Computed values

We ran PET-MAD-S 1.6 (machine-learned potential) on RaPbSeO$_{6}$ in P312 and found that its elastic stiffness constant C$_{44}$ is 42.91 GPa, its ν$_{VRH}$ is 0.293, its aggregate compressional wave velocity V$_{P}$ is 4.406 km/s, its speed of sound (shear waves, polycrystal) is 2.385 km/s and its elastic-constant Debye temperature T$_{D}$ is 313.9 K.